{"compound": "Mg₃GeN", "space_group": "Pm3̄m, #221", "method": "HSE06", "electronic density of states near the Fermi level (within about 0.2 eV) [states/eV per atom]": 0.486}
{"compound": "hafnium titanium indium carbide (Hf₂TiInC)", "space_group": "P4/mmm, #123", "method": "SG4", "electronic density of states near the Fermi level (within about 0.2 eV) [states/eV per atom]": 0.658}
{"compound": "ZrIrAuAl", "space_group": "F-43m", "method": "mBEEF", "electronic density of states near the Fermi level (within about 0.2 eV) [states/eV per atom]": 0.535, "mean magnitude of the group velocity on the Fermi surface [10⁵ m/s]": 5.178}
{"compound": "tungsten carbide (W₂C₃)", "space_group": "P6₃/mmc, #194", "method": "rVV10", "electronic density of states near the Fermi level (within about 0.2 eV) [states/eV per atom]": 0.158}
{"compound": "W₂Ru₂CN", "space_group": "Imm2, #44", "method": "mBEEF", "electronic density of states near the Fermi level (within about 0.2 eV) [states/eV per atom]": 0.633}
{"compound": "intermetallic Nb₂Ru", "space_group": "I4/mmm, #139", "method": "HSE06", "electronic density of states near the Fermi level (within about 0.2 eV) [states/eV per atom]": 0.560, "mean magnitude of the group velocity on the Fermi surface [10⁵ m/s]": 5.475, "Voigt–Reuss–Hill shear modulus [GPa]": 71.52, "Young's modulus E in the Hill approximation [GPa]": 195.1, "second-order elastic constant C11 [GPa]": 338.1, "second-order elastic constant C12 [GPa]": 245.5}
{"compound": "Heusler ScCu₂In", "space_group": "Fm3̄m, #225", "method": "r2SCAN+D3(BJ)-ATM+SOC", "electronic density of states near the Fermi level (within about 0.2 eV) [states/eV per atom]": 0.345, "mean magnitude of the group velocity on the Fermi surface [10⁵ m/s]": 6.210}
{"compound": "Ti₂ZnN MAX phase", "system": "+1.2% uniaxial strain along [1-100]", "method": "MS0", "electronic density of states near the Fermi level (within about 0.2 eV) [states/eV per atom]": 0.452}
{"compound": "intermetallic LaCo₂Ga", "space_group": "R3̄m, #166", "method": "TPSS", "electronic density of states near the Fermi level (within about 0.2 eV) [states/eV per atom]": 1.379, "mean magnitude of the group velocity on the Fermi surface [10⁵ m/s]": 2.209, "electron spin polarization in an energy window around EF [%]": -38.03, "max. atomic spin moment ms [μB]": 1.196}
{"compound": "tantalum cobalt silicide (Ta₄CoSi)", "space_group": "I422, #97", "system": "-0.8% uniaxial strain along [110]", "method": "HSE06", "electronic density of states near the Fermi level (within about 0.2 eV) [states/eV per atom]": 0.706, "strain energy Es [meV per atom]": 1.004, "axial stress under uniaxial loading (tensile positive) [GPa]": -2.657}
{"compound": "ReMo₂Se₂Te₄", "space_group": "P6̄m2, #187", "method": "rVV10", "electronic density of states near the Fermi level (within about 0.2 eV) [states/eV per atom]": 0.323}
{"compound": "intermetallic CuAl₅", "space_group": "P3̄m1, #164", "system": "on the lattice of AgAl5", "method": "PBEsol", "electronic density of states near the Fermi level (within about 0.2 eV) [states/eV per atom]": 0.423, "ħω_p (directional average) [eV]": 9.347, "ħω_p,ab [eV]": 9.849, "c-axis unscreened plasma energy [eV]": 8.252, "ρ × λ (directional average) [10⁻¹⁶ Ω m²]": 6.495, "bulk resistivity × MFP, basal plane [10⁻¹⁶ Ω m²]": 5.944}